Calculated properties

amorphous 5:1:6 indium-gallium-zinc oxide, Zn atom (bonded to 5 O; 2.74 Å from the defect) at an O vacancy holding two H (charge +2; as one H on metal and a hydroxyl; the missing O was bonded to 1 In and 2 Zn; nearest metals Zn at 1.9 Å, Zn at 2.0 Å, In at 2.2 Å, Zn at 2.7 Å and Zn at 3.1 Å) by HSE06 on r²SCAN geometries (remark: such values missed their lab check; a learned potential made the glass; the sign means little, as η is near 1) → ⁶⁷Zn quadrupolar coupling constant C_Q -25.1 MHz
a-InZnO (In:Zn = 1:1), Zn atom (bonded to 4 O; 2.35 Å from the defect) at an O vacancy (charge +2; the missing O was bonded to 2 In and 2 Zn; nearest metals In at 2.1 Å, In at 2.2 Å, Zn at 2.4 Å, Zn at 2.7 Å and Zn at 3.3 Å) by HSE06 on r²SCAN geometries (remark: such values missed their lab check; a learned potential made the glass) → ⁶⁷Zn quadrupolar coupling constant C_Q -21.3 MHz
amorphous Ga-Zn oxide (Ga:Zn = 1:5), Zn atom (bonded to 4 O at 1.98 to 2.04 Å) (the higher in coupling of 2 such), defect-free, quenched sample 6 by LAK on r²SCAN geometries (remark: such values missed their lab check; a learned potential made the glass) → ⁶⁷Zn quadrupolar coupling constant C_Q 37.3 MHz
amorphous Ga-Zn oxide (Ga:Zn = 1:2), Zn atom (bonded to 4 O at 1.93 to 2.04 Å), defect-free, quenched sample 5 by LAK on r²SCAN geometries (remark: such values missed their lab check; a learned potential made the glass; the sign means little, as η is near 1) → ⁶⁷Zn quadrupolar coupling constant C_Q 14.5 MHz
a-GaZnO (Ga:Zn = 1:1), Zn atom (bonded to 5 O at 1.98 to 2.23 Å), quenched, defect-free, sample ID 3 by r²SCAN with semicore states (remark: such values missed their lab check; a learned potential made the glass; the sign means little, as η is near 1) → ⁶⁷Zn quadrupolar coupling constant C_Q -10.1 MHz
amorphous In-Zn oxide (In:Zn = 1:3), Zn atom (bonded to 4 O; 3.71 Å from the defect) at an O vacancy holding one H (charge +1; as H on metal; the missing O was bonded to 1 In and 3 Zn; nearest metals Zn at 1.8 Å, In at 2.1 Å, Zn at 2.5 Å, Zn at 2.6 Å and Zn at 2.9 Å) by r2SCAN (remark: such values missed their lab check; a learned potential made the glass) → ⁶⁷Zn quadrupolar coupling constant C_Q 17.5 MHz, η_Q 0.78
a-InZnO (In:Zn = 5:1), Zn atom (bonded to 4 O; 3.32 Å from the defect) at an O vacancy holding one H (charge +1; as H on metal; the missing O was bonded to 3 In and 1 Zn; nearest metals In at 2.1 Å, In at 2.2 Å, In at 2.6 Å, Zn at 3.3 Å and In at 3.4 Å) by LAK on r²SCAN geometries (remark: such values missed their lab check; a learned potential made the glass) → ⁶⁷Zn quadrupolar coupling constant C_Q 37.2 MHz
a-InZnO (In:Zn = 1:2), Zn atom (bonded to 4 O at 1.87 to 2.23 Å), quenched, defect-free, sample ID 7 by LAK on r²SCAN geometries (remark: such values missed their lab check; a learned potential made the glass; the sign means little, as η is near 1) → ⁶⁷Zn quadrupolar coupling constant C_Q -32.3 MHz
amorphous 1:1:4 indium-gallium-zinc oxide, Zn atom (bonded to 5 O; to 4 O without the defect; 3.95 Å from the defect) at interstitial H (charge -1; as H on metal; nearest metals Zn at 1.6 Å, Zn at 1.8 Å, Zn at 2.7 Å, Zn at 3.0 Å and Ga at 3.1 Å) by r2SCAN (remark: such values missed their lab check; a learned potential made the glass; usually not the lowest form at this charge) → ⁶⁷Zn quadrupolar coupling constant C_Q 16.2 MHz, η_Q 0.54
a-InGaZnO4 cooled at a rate of 270 × 10¹² K/s, Zn atom (bonded to 4 O; 2.43 Å from the defect) at interstitial H (charge -1; as a hydroxyl; nearest metals Zn at 2.3 Å, Zn at 2.4 Å, In at 3.0 Å, Ga at 3.0 Å and In at 3.0 Å) by LAK on r²SCAN geometries (remark: such values missed their lab check; a learned potential made the glass; metals trap two of the electrons, and in HSE06 such forms are almost never as stable as charge +1) → ⁶⁷Zn quadrupolar coupling constant C_Q -30.5 MHz
amorphous 1:3:6 indium-gallium-zinc oxide, Zn atom (bonded to 4 O at 1.90 to 2.05 Å), quenched, defect-free, sample ID 5 by LAK on r²SCAN geometries (remark: such values missed their lab check; a learned potential made the glass; the sign means little, as η is near 1) → ⁶⁷Zn quadrupolar coupling constant C_Q 18.0 MHz
amorphous 2:1:3 indium-gallium-zinc oxide, Zn atom (bonded to 4 O; 3.95 Å from the defect) at an O vacancy holding one H (charge +1; as H on metal; the missing O was bonded to 3 In; nearest metals In at 2.1 Å, In at 2.2 Å, In at 2.6 Å, Ga at 2.7 Å and Ga at 3.2 Å) by HSE06 on r²SCAN geometries (remark: such values missed their lab check; a learned potential made the glass) → ⁶⁷Zn quadrupolar coupling constant C_Q 12.8 MHz
amorphous 2:1:2 indium-gallium-zinc oxide, Zn atom (bonded to 5 O at 1.95 to 2.46 Å), quenched, defect-free, sample ID 7 by LAK on r²SCAN geometries (remark: such values missed their lab check; a learned potential made the glass) → ⁶⁷Zn quadrupolar coupling constant C_Q 22.8 MHz
amorphous 5:1:3 indium-gallium-zinc oxide, Zn atom (neighbours O at 1.98, 2.02 and 2.04 Å; H at 1.70 Å; nearest metal Zn at 2.92 Å; 1.7 Å from the defect) at an O vacancy holding one H (charge +1; as H on metal; the missing O was bonded to 2 In and 2 Zn; nearest metals In at 1.9 Å, Zn at 2.0 Å, Zn at 2.4 Å, In at 2.6 Å and Ga at 3.5 Å) by r2SCAN (remark: such values missed their lab check; a learned potential made the glass) → ⁶⁷Zn quadrupolar coupling constant C_Q -14.2 MHz, η_Q 0.49
amorphous In-Zn oxide (In:Zn = 1:5), Zn atom (bonded to 4 O at 1.95 to 2.01 Å), defect-free, quenched sample 3 by r²SCAN with semicore states (remark: such values missed their lab check; a learned potential made the glass) → ⁶⁷Zn quadrupolar coupling constant C_Q 20.5 MHz
a-GaZnO (Ga:Zn = 2:1), Zn atom (bonded to 3 O; to 4 O without the defect; 3.68 Å from the defect) at interstitial H (charge -1; as a hydroxyl; nearest metals Ga at 2.5 Å, Zn at 2.5 Å, Zn at 2.5 Å, Ga at 3.0 Å and Ga at 3.0 Å) by r2SCAN (remark: such values missed their lab check; a learned potential made the glass; metals trap two of the electrons; includes a lasting rearrangement of the glass) → ⁶⁷Zn quadrupolar coupling constant C_Q 51.2 MHz, η_Q 0.66